compound; symmetry; theory; result
ThTe₂I₂; C2/m; r2SCAN+D4; "density 6.00 g/cm³; energy above competing phases -14 meV/atom"
LiSr2PdH5; Pmmm; r2SCAN+rVV10; volume 12 Å³/atom